Simulation summary

At the r2SCAN level, the (100) face of ZrLiSiAs [P4/nmm] (t_film = 7.3 Å) shows a DOS near EF (about ±0.2 eV) of 0.360 states/eV per atom.

At the PBE level, the (010) face of tantalum pentoxide [Pmmn] (t_film = 19.7 Å) shows a surface energy σ of 0.6 J m⁻².

At the MACE-MPA-0 (machine-learned potential) level, the (111) face of palladium [Fm-3m] (t_film = 9.0 Å) shows a surface energy σ of 1.3 J m⁻². As measured, Pd (fcc, Fm-3m) has a mean surface energy of 2.1 J/m².

At the MACE-MPA-0 (machine-learned potential) level, Zr2HO3 [Pn-3m] shows an elastic Debye temperature θD of 530.2 K.

At the PET-MAD-S 1.6 (machine-learned potential) level, a neutral vacancy on the Pt sublattice in Janus PtSSe [P3m1] (27-site supercell, all Δμ = 0 relative to the elemental phases) (remark: doubtful: it includes the strain energy of another functional's geometry) shows an E_f of 2.5 eV.

According to PBEsol, the (110) face of Mn2ZnAl [P4/mmm] (t_film = 3.8 Å) has a nearest-neighbor distance averaged over all atoms of 2.559 Å, a film thickness t from the outermost nuclear positions of 2.155 Å and a minimum atomic pair distance r_min of 2.555 Å.

At the PBE+D3(BJ) level, In4Te2SeS [Pm] shows an average spacing between neighboring layers of 8.529 Å.

At the r2SCAN level, neutral antisite In on the Al sublattice (next to 3 N and 1 P) in In3Al3N4P2 [P3m1] (cell size N_atoms = 36) shows an avg. 1NN radial relaxation around the defect (+ outward, − inward) of 0.242 Å and a largest displacement of a host atom of 0.257 Å.

At the PBEsol level, CoCuSi4 [R-3m] shows a cell length a of 3.856 Å, a length of lattice vector c of 18.80 Å, a density of 4.831 g cm⁻³, a nearest-neighbor distance averaged over all atoms of 2.312 Å and a minimum atomic pair distance r_min of 2.274 Å.

At the LDA level, the (010) surface of B5N2P3 [Imm2] (7.4 Å film) (remark: doubtful: it includes the strain energy of another functional's geometry) shows a surface energy σ of 2.2 J m⁻².

According to PBE+D3(BJ), CdIn3 [P63/mmc] (remark: doubtful) has a density of states at the Fermi level of 0.435 states/eV per atom.

At the PBEsol level, TaVN2 [P321] shows a density of 10.52 g cm⁻³, a nearest-neighbor distance averaged over all atoms of 2.001 Å, a cell length a of 5.051 Å, a length of lattice vector c of 5.571 Å and an avg. distance from V to its 3 NNs of 2.030 Å.

According to PBEsol, Ge5C3 [P-43m] has an incompressibility of 137 GPa.

According to PBEsol, the (11-20) face of FePdSi4 [R-3m] (t_film = 3.8 Å) has a magnetic moment of 0.1 Bohr magnetons per atom.

According to PBEsol, In-site Pb in Sc3InN4 [P4/mmm] (1 out of 4) has a cell length a of 3.202 Å, a length of lattice vector c of 9.166 Å, a mean dopant–neighbour distance over the 6 closest atoms of 2.352 Å and a change in average atomic volume of 1.585 %.

At the PBEsol level, a neutral vacancy on the O sublattice (site 3 of 4) in HfWO4 [P2_1] (24-site supercell, all Δμ = 0 relative to the elemental phases) shows an E_f of 5.3 eV.